DFT results

W2Co [I4/mcm, no. 140] was studied in DFT-PBEsol, where its frequency of the lowest Γ-point optical mode (negative values denote imaginary frequencies) equals 48.21 cm⁻¹.
Ti2NiAl3 [R-3m, no. 166] was studied in PET-OMat-S (machine-learned potential), where its frequency of the lowest Γ-point optical mode (negative values denote imaginary frequencies) equals 109.0 cm⁻¹.